Simulation summary

Q: What does transition-state theory on optB88-vdW//r2SCAN+rVV10 give for the reaction Ge-H* + Si3H8 → Ge-SiH(SiH3)2* + H2 on Si0.5Ge0.5(100)-(2×1), with one H on each dimer atom (1.22 nm² cell, gas at 10 Pa) (remark: not checked against measurements; one random arrangement of the alloy)?
A: The log10 of the rate constant of desorption of the gaseous product in s⁻¹ (250 °C) is 12.2.